DFT results

r2SCAN run on PaON (#62) finished: mean Bader basin volume V_Bader of Pa = 15.3 Å^3, mean Bader basin volume V_Bader of O = 11.4 Å^3, mean Bader basin volume V_Bader of N = 12.8 Å^3
r2SCAN+U run on MgFeGe2O6 (#15) finished: mean atoms-in-molecules (AIM) charge on Mg = 1.77 e, mean atoms-in-molecules (AIM) charge on Fe = 1.51 e, mean atoms-in-molecules (AIM) charge on Ge = 2.45 e, mean atoms-in-molecules (AIM) charge on O = -1.36 e